- InGaZnO4 quenched into the amorphous state at 3 K ps⁻¹, O atom (bonded to 2 In and 2 Zn at 1.94 to 2.14 Å), quenched sample no. 4, free of defects: r2SCAN with semicore states (remark: such values missed their lab check; a learned potential made the glass) quadrupole coupling C_Q of ¹⁷O -2.20 MHz